## α-TiAu
PBEsol results
heat of formation: -0.47 eV per atom